compound	case	theory	remark	principal ¹⁷O hyperfine value (smallest in size) [MHz]	principal ¹⁷O hyperfine value (middle in size) [MHz]	principal ¹⁷O hyperfine value (largest in size) [MHz]	core-polarization part of the isotropic ¹⁷O hyperfine coupling [MHz]
θ-Al2O3	complex of F replacing O and Ga replacing Al, charge 0, spin 1/2, on the Al site with 4 O at a mean 1.77 Å and the O site with 3 Al at a mean 1.83 Å, about Cs symmetry, nucleus: O with 2 Al at 1.74 to 1.82 Å and 1 Ga at 1.87 Å, 1.87 Å from the atom with the most spin, mean of 2 alike	HSE	this charge is never the stable one	-93.9	-94.4	-128	7.19